Formula  Space group  Functional  Remark  Result
La<sub>2</sub>Pd<sub>4</sub>Si<sub>3</sub>P  #99  r2SCAN  -  volume-normalised absorption cross-section of a small spherical particle in water over 400–700 nm 21 μm²/μm³; volume-normalised absorption cross-section of a small spherical particle in water over 700–1350 nm 8.3 μm²/μm³
Y<sub>4</sub>NiB<sub>14</sub>  #128  r2SCAN  -  CIE 1976 lightness 72; a* (CIELAB colour) -1; CIELAB b* 11; colour coordinate C* (CIELAB) 11
SmScGe2O7  C2  r2SCAN  -  Ge–O nearest-neighbor distance 1.74 angstrom; Sc–O nearest-neighbor distance 2.07 angstrom; Sm–O nearest-neighbor distance 2.28 angstrom
Cu5Ga2S7  C2  r2SCAN  -  Drude plasma energy ħΩ_p 2.72 eV; root-mean-square Fermi velocity 2.89 ×10⁵ m/s; ρ<sub>0λ</sub> product 21.5 ×10⁻¹⁶ Ω m²; lowest Drude plasma frequency 2.50 eV; maximum plasma energy ħω_p 3.00 eV; ρλ product along the best axis 17.2 ×10⁻¹⁶ Ω m²
Mg<sub>8</sub>Mn<sub>3</sub>O<sub>11</sub>  #166  r2SCAN+U  -  magnetic moment per atom 0.0 μB per atom
Y3In3TiSe8  R-3m  r2SCAN+rVV10  -  bulk modulus K 36 GPa
PrAlSi<sub>2</sub>  #164  r2SCAN  -  volume per atom 21 A^3/atom
Zn<sub>2</sub>P<sub>2</sub>S<sub>7</sub>  #5  r2SCAN  -  bulk modulus K 31 GPa
Na<sub>2</sub>LaPuSe<sub>4</sub>  #10  r2SCAN+rVV10 shifted to the HSE06 gap  -  long-wavelength refractive index 2.28; high-frequency dielectric constant ε<sub>∞</sub> 5.20; n at 589 nm 2.40; birefringence Δn at long wavelengths 0.163; birefringence Δn at 589 nm 0.216; energy at which direct absorption first reaches 1 per micrometre 2.67 eV
Cs2SrSnCl6  Fm-3m  r2SCAN+rVV10  -  calculated lowest direct bandgap 3.84 eV; calculated E<sub>g</sub> (with SOC) 3.74 eV
CaMn<sub>2</sub>Al<sub>9</sub>  #191  r2SCAN  -  volume per atom 16 A^3/atom
PrSbO4  P21/c  HSE06  4f levels left out  calculated bandgap 5.0 eV
FeCo<sub>4</sub>Al  #12  r2SCAN  -  modulus of rigidity 102 GPa; modulus of elasticity 258 GPa; Poisson ratio 0.26; ρ<sub>calc</sub> 7.72 g cm⁻³; inverse volume compressibility 180 GPa; A<sub>U</sub> 1.4
Mg<sub>5</sub>Au<sub>2</sub>  #72  r2SCAN  -  DOS at E<sub>F</sub> with SOC 0.35 per eV per atom
HfZr<sub>2</sub>InB  #123  r2SCAN  metallic, and in good metals electrons carry most of the heat  bulk-to-shear modulus ratio 1.40; compressional wave velocity 5.44 km/s; v<sub>t</sub> 3.29 km/s; average sound velocity 3.64 km/s; Debye temperature 400 K; minimum lattice thermal conductivity κ<sub>min</sub> 0.91 W/(m K)
Li<sub>2</sub>MgN<sub>2</sub>H<sub>2</sub>  #60  r2SCAN  -  conduction-band effective mass 0.41 mₑ